Task: estimate the transition-state theory on HSE06-D3(BJ)//r2SCAN+rVV10 result for the reaction Si(OH)(OtBu)3 → C12H27O4Si* + H* (by O-H scission, opening one of the surface's Si-O bonds; Si(OH)(OtBu)3 = tris(tert-butoxy)(hydroxy)silane) on OH-terminated amorphous SiO2 (4.1 OH nm⁻²) (10 Pa gas pressure, 1.45 nm² cell) (remark: r2SCAN+rVV10 missed its lab check on sticking probabilities; one patch of a glass that a learned potential made; the slab has a lower form).
Answer: Arrhenius Ea of the reaction from the adsorbed state at 250 °C 1.22 eV, log10 of the first-order rate constant for reaction of the adsorbed species, in s⁻¹, at 250 °C 0.9, log10(k_rev/s⁻¹) at 250 °C 2.0 and log10 of the forward turnover frequency in s⁻¹ at 250 °C, neglecting the reverse reaction 0.0